We ran rev-vdW-DF2 on Hf(NH3)Cl4* → Hf(NH3)Cl3* + Cl* on Hf/N-terminated HfN(100) and found that its length of the breaking Hf-Cl bond in the transition state is 3.49 Å, its ν‡ (magnitude of the imaginary frequency, fixed slab) is 74 1/cm, its net Bader charge on the adsorbate in the activated complex is -1.11 e and its E_ZPE(TS) − E_ZPE(IS) is -0.02 eV.